SnH₂F₄ (space group Cc) by r²SCAN+rVV10 → hole density-of-states effective mass 6.7 m₀, NV (300 K) 4.3e+20 cm^-3, energy separation ΔE to the next valence band 0.30 eV
Na₆CdF₈ (space group Fm-3m) by DFT-HSE06 → calculated energy gap 6.84 eV
MgV2O2F6 (space group C2) by r²SCAN+U → electron band mass 4.70 m₀
Sr₃Fe₃N₅ (space group P-1) by DFT-HSE06 → calculated energy gap 2.11 eV